According to DFT (r2SCAN), cesium gold bismuth fluoride (Cs6AuBiF) [F-43m, cubic] has a volume of 48.6 Å³/atom.
At the DFT-PBE level, B1 lanthanum monotelluride shows a formation energy of -1.59 eV/atom. Experiment gives it a formation enthalpy of -279.2 kJ/mol (298 K, Knudsen effusion mass spectrometry).
According to DFT (r2SCAN), magnesium titanium fluoride (Mg2Ti3F15) [P2/m, monoclinic] (remark: the magnetic order is undecided) has a net magnetic moment of 0.05 μB/atom.
According to DFT (r2SCAN), potassium carbonate [Fmm2, orthorhombic] has a formation energy of -1.86 eV/atom. Measurements on K2CO3 (P21/c) find a formation enthalpy of -1151 kJ/mol (298 K).
At the DFT-PBEsol level, AlBO3 [C2/c] shows a calculated band gap of 6.37 eV.
At the DFT-PBE level, sodium nickel chromium fluoride (NaNiCrF6) [R3, rhombohedral] shows a formation energy of -2.35 eV/atom.
At the DFT-PBE level, CeV4Si2N2 [Cmmm, orthorhombic] shows a formation energy of -0.92 eV/atom.
At the DFT (r2SCAN) level, strontium calcium molybdenum oxide (SrCa2MoO6) [R3, rhombohedral] (no spin) shows a formation energy of -2.91 eV/atom.
According to r2SCAN+rVV10, PaOF3 [C2] has a calculated least direct gap of 3.44 eV.
At the DFT (r2SCAN) level, sodium hafnium rhenium hydride (NaHfReH6) [P3m1, trigonal] shows a volume of 10.5 Å³/atom.
According to DFT (r2SCAN), intermetallic Fe2Ir [P-3m1, trigonal] has a volume of 13.0 Å³/atom.
At the DFT (r2SCAN) level, Pt(O2)F6 [P-1] shows a density of 4.48 g/cm³, an energy above competing phases of -48 meV/atom, a cohesive energy of 2.86 eV/atom and a states at Fermi level of 0.58 per eV per atom.
According to DFT (r2SCAN), cesium chromium hydride (CsCrH3) [P3_121, trigonal] has a calculated band gap of 1.18 eV.
According to DFT (r2SCAN), Ca7Si2Sb2 [R-3m, rhombohedral] has a net magnetic moment of 0.00 μB/atom.
According to r2SCAN+U, Ar2FeScF6 [Fm-3m, cubic] has a volume of 13.4 Å³/atom.
According to r2SCAN+rVV10, MgMnO3 ilmenite has a formation energy of -2.51 eV/atom.
According to DFT (r2SCAN), praseodymium indium telluride (PrIn4Te5) [R-3m, rhombohedral] has a density of 6.25 g/cm³, an energy above competing phases of 92 meV/atom and a states at Fermi level of 0.44 per eV per atom.
According to DFT-PBE, cadmium sulfide [P6_3/mmc, hexagonal] has a net magnetic moment of 0.00 μB/atom.
At the DFT-PBE level, GdMoO4 [P2/c] shows a density of 6.91 g/cm³, an energy above competing phases of 52 meV/atom, a cohesive energy of 6.37 eV/atom and a states at Fermi level of 0.44 per eV per atom.
At the DFT-PBE level, intermetallic Na2EuPt2 [P-3m1, trigonal] shows a largest atomic moment of 6.57 μB, a magnetisation of 0.64 T, a size of the spin polarisation at Fermi level of 84 % and a lead of parallel spins over the best other order of 1 meV per magnetic atom.
At the DFT (r2SCAN) level, intermetallic Fe3Ir2 [P-3m1, trigonal] shows a net magnetic moment of 0.58 μB/atom.
According to DFT (r2SCAN), intermetallic LaMn4Al8 [I4/mmm, tetragonal] has a formation energy of -0.34 eV/atom.
According to r2SCAN+rVV10, Pb8Te7I2 [C2/m] has a volume of 36.1 Å³/atom.
According to hybrid DFT (HSE06), Lu2BiO2F5 [Imm2] has a calculated least direct gap of 5.77 eV, a density of 8.99 g/cm³ and an energy above competing phases of 202 meV/atom.